Simulation summary

formula, space group, case, theory, result
Mo7CrN8, P3m1, +2.4% (0001) biaxial strain, SevenNet-l3i5 (machine-learned potential), strain-induced change in total energy 14.67 meV/atom; direction-averaged in-plane stress σip (positive for tension) 9.451 GPa
cubic perovskite lanthanum aluminum oxide, -, [110] axis strained uniaxially by -3%, PBE, strain-induced change in total energy 11.12 meV/atom; stress along the uniaxial loading direction (positive for tension) -10.71 GPa
HfNb2TiO8, Pm, "ε = +2.4% along [100], all other strain components zero", SevenNet-0 (machine-learned potential), strain-induced change in total energy 5.453 meV/atom; stress along the uniaxial loading direction (positive for tension) 5.966 GPa
antiperovskite Ca3PbO, -, "ε = +2% along [110], all other strain components zero", r2SCAN, strain-induced change in total energy 3.164 meV/atom; stress along the uniaxial loading direction (positive for tension) 2.382 GPa
ordered InSb0.6As0.4, I-4m2, -2.25% (001) biaxial strain, PET-OMat-S (machine-learned potential), strain-induced change in total energy 6.224 meV/atom; direction-averaged in-plane stress σip (positive for tension) -1.302 GPa
ordered In0.4Ga0.6N, C2, "ε = -3% along [010], all other strain components zero", PET-MAD-S 1.6+D3(BJ) (machine-learned potential), strain-induced change in total energy 8.447 meV/atom; stress along the uniaxial loading direction (positive for tension) -7.148 GPa
ordered Hf0.5Ti0.5O2, Cm, "+3% equibiaxial strain in (010), other strain components zero", MACE-MPA-0 (machine-learned potential), strain-induced change in total energy 24.15 meV/atom; direction-averaged in-plane stress σip (positive for tension) 8.461 GPa
Mg2ZnO3, P-3m1, "ε = -1.5% along [0001], all other strain components zero", rigid-ion Morse (force field), strain-induced change in total energy 2.159 meV/atom; stress along the uniaxial loading direction (positive for tension) -4.958 GPa